Within r2SCAN+U+rVV10, K3Mn2I2Cl5 (space group I4/mmm) is found to have a ⟨V<sub>Bader</sub>⟩(K) of 22.0 Å³, a ⟨V<sub>Bader</sub>⟩(Mn) of 11.3 Å³, a ⟨V<sub>Bader</sub>⟩(I) of 54.1 Å³ and a ⟨V<sub>Bader</sub>⟩(Cl) of 29.6 Å³.

Within DFT (r2SCAN), V<sub>2</sub>CrNi<sub>6</sub> (space group C2/m) is found to have a ⟨V<sub>Bader</sub>⟩(V) of 9.4 Å³, a ⟨V<sub>Bader</sub>⟩(Cr) of 10.5 Å³ and a ⟨V<sub>Bader</sub>⟩(Ni) of 11.9 Å³.

Within DFT (r2SCAN), MnFeGa (space group I4mm) is found to have a ⟨V<sub>Bader</sub>⟩(Mn) of 12.3 Å³, a ⟨V<sub>Bader</sub>⟩(Fe) of 13.0 Å³ and a ⟨V<sub>Bader</sub>⟩(Ga) of 14.7 Å³.

Within r2SCAN+rVV10, BaLa<sub>4</sub>S<sub>6</sub> (space group Cmcm) is found to have a ⟨V<sub>Bader</sub>⟩(Ba) of 26.7 Å³, a ⟨V<sub>Bader</sub>⟩(La) of 22.1 Å³ and a ⟨V<sub>Bader</sub>⟩(S) of 31.4 Å³.

PN<sub>4</sub>H<sub>8</sub>Cl (space group Pbcn) was studied in r2SCAN+rVV10, where its ⟨V<sub>Bader</sub>⟩(P) equals 3.6 Å³, its ⟨V<sub>Bader</sub>⟩(N) equals 18.2 Å³, its ⟨V<sub>Bader</sub>⟩(H) equals 3.3 Å³ and its ⟨V<sub>Bader</sub>⟩(Cl) equals 34.1 Å³.

Within DFT (r2SCAN), tetragonal YOCl (space group P4/nmm) is found to have a ⟨V<sub>Bader</sub>⟩(Y) of 13.2 Å³, a ⟨V<sub>Bader</sub>⟩(O) of 12.3 Å³ and a ⟨V<sub>Bader</sub>⟩(Cl) of 25.3 Å³.

Within r2SCAN+U, KPb<sub>2</sub>NpBr<sub>8</sub> (space group P2/m) is found to have a ⟨V<sub>Bader</sub>⟩(K) of 21.9 Å³, a ⟨V<sub>Bader</sub>⟩(Pb) of 26.4 Å³, a ⟨V<sub>Bader</sub>⟩(Np) of 22.4 Å³ and a ⟨V<sub>Bader</sub>⟩(Br) of 43.1 Å³.

Pd<sub>3</sub>Pb (space group Pm-3m) was studied in DFT (r2SCAN), where its ⟨V<sub>Bader</sub>⟩(Pd) equals 16.6 Å³ and its ⟨V<sub>Bader</sub>⟩(Pb) equals 17.7 Å³.